Compound & Symmetry & System & Functional & Result \\
\hline
Ni₂CoRh & C2/m & - & SevenNet-l3i5 (machine-learned potential) & incompressibility 253 GPa \\
ordered Co₂Si₀.₇₅Ge₀.₂₅ & Pm & (001)-plane biaxial strain: +1% & GGA-PBE & longest Ge bond length in the first coordination shell 2.640 Å; strain perpendicular to the (001) plane -0.827 % \\
strontium lanthanum gallate (SrLaGaO₄) & I4mm & (110)-plane biaxial strain: +1% & WC & calculated lowest direct band-gap energy E_dir 3.459 eV \\
Ni₂CoMn & Pmmm & uniaxially strained by -2% along [100] & MEAM (force field) & ΔE vs. the undeformed cell 3.167 meV atom⁻¹; uniaxial stress σ (positive in tension) -4.625 GPa \\